DFT results

compound; system; functional; remark; Bader charge of the attacked Nb [e]; Bader charge of the leaving O [e]
non-crystalline Nb2O5; reaction Nb-O + HF → Nb-F + H-O of one molecule with one Nb-O bond, before the molecule approaches to attack Nb with 6 O neighbours, at one 1.79 Å bond chosen for a low-lying transition state, the departing O joined to 2 Nb at 144° to the bond; r2SCAN+rVV10; a learned potential made the glass; 2.87; -1.08